r²SCAN+rVV10 run on AsH3(ads) on a-SiO2, Si-CH3 site density 4.1 /nm², coverage 0.69 × 10¹⁴ cm⁻², molecular state (remark: one small patch, and a learned potential made the glass) finished: closest-contact distance between adsorbate As and surface H atoms not bonded to each other = 3.05 angstrom, largest adsorption-induced change in As-H bond length = -0.003 angstrom